{"compound": "TiSi (titanium monosilicide)", "space_group": "Pnma", "system": "Cr diffusing by the vacancy mechanism, Ti-site substitution plus Ti vacancy, b < c < a cell convention, element-rich limits at the elemental phases or spontaneous vacancy onset, ignoring other compounds", "method": "RPBE on r2SCAN geometries", "remark": "the same calculation in r2SCAN missed its lab check; diffusion in real samples may be far faster", "Q with thermal equilibrium vacancies (Ti-rich limit) [eV]": 5.83, "Q with thermal equilibrium vacancies (Si-rich limit) [eV]": 4.35}
{"compound": "Mg on Nb's site in amorphous Ni60Nb40", "system": "mean over sites", "method": "RPBE on r2SCAN geometries", "remark": "not checked against measurements; a learned potential made the glass; only 2 sites gave a value", "substitutional energy with respect to bulk magnesium and bulk niobium [eV]": 0.31}